Computed values

OH-terminated α-cristobalite SiO₂(101) with 4.9 OH nm⁻² as single silanols, reaction Mg-O-H* + TiCl4 → Mg-O-TiCl3* + HCl (next cycle's ligand exchange; following O-H* + MgCp2 → O-Mg(C5H5)* + CpH and then O-Mg(C5H5)* + H2O → O-Mg(OH)* + CpH; the grafted Mg is bonded to two O and one OH of the surface), calculated in a cell of 1.63 square nanometers by rev-vdW-DF2//r2SCAN+rVV10 (remark: r2SCAN+rVV10 missed its lab check on barriers; other bonds change too; the reference surface relaxed to a lower form; the starting fragment isn't quite the equation's) -> activation barrier (from the adsorbed state) 0.66 eV, overall barrier (largest rise from any state to a later one, desorption included) 0.75 eV